{"compound": "monoclinic K₂W₃Mo₃Te₆", "space_group": "Pm", "method": "r2SCAN+rVV10", "volume per atom [Å³/atom]": 26.5}
{"compound": "orthorhombic SrCaCuO₃", "space_group": "Imm2", "method": "r²SCAN", "volume per atom [Å³/atom]": 13.5}
{"compound": "trigonal LiTaWO₆", "space_group": "P312", "method": "r²SCAN", "volume per atom [Å³/atom]": 12.0}
{"compound": "tetragonal CaRuGe", "space_group": "P4/nmm", "method": "r²SCAN", "volume per atom [Å³/atom]": 20.6}
{"compound": "SnReF8", "space_group": "Cmmm", "method": "r²SCAN", "volume per atom [Å³/atom]": 12.8}
{"compound": "monoclinic CsLuSiS₄", "space_group": "P2₁/c", "method": "HSEsol", "volume per atom [Å³/atom]": 25.7}
{"compound": "cubic ZrBeB₆", "space_group": "Fm-3m", "method": "PBE", "volume per atom [Å³/atom]": 17.0}
{"compound": "NaHS", "space_group": "P21/m", "method": "r²SCAN", "volume per atom [Å³/atom]": 17.0}